DFT results

At the r2SCAN meta-GGA level, the (11-21) surface of NbGe2 (P6222) shows a surface energy σ of 1.49 J/m2. According to DFT (PBEsol), Hf₄CoAg (F4̄3m) has a ΔE_f of -0.19 eV/atom. At the r2SCAN+rVV10 level, NiSO4 (Cmcm) shows an elongation of the equilibrium morphology of 1.01, an equilibrium crystal shape (ECS) flatness of 1.32, an average surface energy of the equilibrium crystal shape of 0.88 J/m2, a formation energy E_f of 5 nm NPs of -1.386 eV/atom and a degree of sphericity of the equilibrium crystal habit of 0.92. At the r2SCAN+rVV10 level, Cu₂GaAlTe₄ (I4̄) shows an elongation of the equilibrium morphology of 1.173, an equilibrium crystal shape (ECS) flatness of 1, a percentage area of the main crystallographic form in the equilibrium habit of 43 %, an average surface energy of the equilibrium crystal shape of 0.54 J/m2, a formation energy E_f of 5 nm NPs of -0.240 eV/atom and a degree of sphericity of the equilibrium crystal habit of 0.93. According to G0W0 from r2SCAN, spinel ZnFe₂O₄ (Fd3̄m) (start: r²SCAN) has a r2SCAN+G0W0 band gap of 2.64 eV, a minimum spin-conserving direct band gap (r2SCAN+G0W0) of 2.65 eV, a spin splitting of the conduction band edge (r2SCAN+G0W0) of 0.00 eV and an energy separation between the spin-up and spin-down valence band maxima in single-shot GW starting from r2SCAN of 0.00 eV. Experimentally, it has a band gap of 1.88 eV. According to r2SCAN meta-GGA, Heᵢ in Sc₅Zr₃N₈ (R3̄m) has a binding energy of a single interstitial He atom of -3.39 eV, a V(host + one He atom) − V(host) of 5.1 Å³ and a He-induced change in net cell magnetic moment (one atom added) of 0.00 Bohr magnetons. At the learned potential, on a structure that it relaxed and DFT didn't level, the Fe₂Pt₃Al(103) surface (P4/mmm) (slab: large) shows an O adsorption energy from a machine-learned potential (geometry optimized with that potential, not DFT) of -0.584 eV. According to r2SCAN meta-GGA, brannerite-type ThTi₂O₆ has a calculated density of 6.07 g/cc, a decomposition energy (negative if stable) of 0 meV per atom and a cohesion energy of 7.21 eV/atom. Experiment gives it a density of 6.13 g/cm³ (synthetic, calcined hydroxides, X-ray diffraction). At the r2SCAN meta-GGA level, Gd₅MgAl₄ (P4/mmm) shows a surface energy γ of the lowest-energy face in its most stable termination of 0.84 J/m2 and a work function ϕ of the energetically favoured termination of the easiest-to-form crystal face of 3.23 eV. At the r2SCAN meta-GGA level, the CaMgZn(311) surface (Amm2) shows a surface energy σ of 0.79 J/m2. According to r2SCAN+rVV10, NdSe₂ (P2₁/c) has a ΔE_f of -1.92 eV/atom. According to r2SCAN meta-GGA, Pr2FeRuSi2 (P-4m2) has a ΔE_f of -0.61 eV/atom. According to r2SCAN meta-GGA, interstitial C in Co13Pt3 (P-6m2) has a binding energy of a single interstitial C atom of -1.13 eV, a V(host + one C atom) − V(host) of 5.0 Å³ and a C-induced change in net cell magnetic moment (one atom added) of -1.33 Bohr magnetons. At the r2SCAN+rVV10 level, LaPrCr₂O₆ (Pmc2₁) shows an electron density-of-states effective mass of 2.98 m0, a valence-band DOS effective mass of 9.01 m0, a minimum energy separation to the next conduction band for states near the CBM of 0.00 eV, an electron effective mass in the lightest direction of 0.70 m0, an electron effective mass in the heaviest direction of 1.40 m0 and an energy separation between the CBM and the opposite-spin conduction band edge of 0.00 eV. At the G0W0 from r2SCAN level, BiCdO₃ (R3) shows a quasi-particle gap from single-shot GW of 1.91 eV. At the r2SCAN+rVV10, against HSE06's band edges level, Asᵢ in In₂AlSb₃ (I4̄m2) shows an E_C − E_D of 0.59 eV, an energy of the defect's acceptor level (E_VBM = 0) of 0.41 eV and a deepest defect transition level, from the nearer of the VBM and CBM of 0.41 eV.